DFT results

* KBaSeI [P4/mmm]: GGA-PBEsol (remark: doubtful) CBM effective mass 0.45 m0
* Mg₂Al₂Se₃Te₂ [#164]: rev-vdW-DF2 CBM effective mass 0.31 m0
* Ga₇P₄As₂Sb [#160]: HSE06 CBM effective mass 0.18 m0
* Li₂GaRhO₄ [#10]: GGA-PBEsol CBM effective mass 1.02 m0